Simulation summary

- Y₄ScInN₆ [Cm]: DFT-PBEsol (remark: doubtful: it includes the strain energy of another functional's geometry) energy of mixing from Sc5InN6 and Y5InN6 in the C2/m structure 27.36 meV/atom
- HgZnSe₂ [P3m1], neutral Zn-site vacancy (V_Zn) (site 3 of 3), 36-atom supercell, elemental reference states: PET-OMat-S (machine-learned potential) formation energy 2.76 eV
- TiZr3SSe7 [P3m1], neutral Se vacancy (site 3 of 7), 36-atom cell, from the pure elements: PET-MAD-S 1.6 (machine-learned potential) (remark: doubtful: it includes the strain energy of another functional's geometry) formation energy 2.78 eV
- In₂TeSe [Pmn2₁]: rev-vdW-DF2 volume 33.1 Å³ per atom
- SnSiO₄ [C222₁], (110)-oriented surface, film 10.5 angstroms in thickness: DFT-PBE ionization energy 8.29 eV
- MoSeTe [P2₁/m], ultrathin sheet, 2-layer-thick film: PBE+D3(BJ) work function 4.66 eV
- Ta2O5 [Pmmn], (010) surface, 6.5 Å film: DFT-PBEsol electron affinity 3.78 eV; vs observed: Ta2O5 (phase not stated): electron affinity = 3.3 eV
- Zr₂CN [P4/mmm], (110)-oriented surface, film 4.6 angstroms in thickness: DFT (LDA) density of states within about 0.2 eV of the Fermi level 0.355 states/eV per atom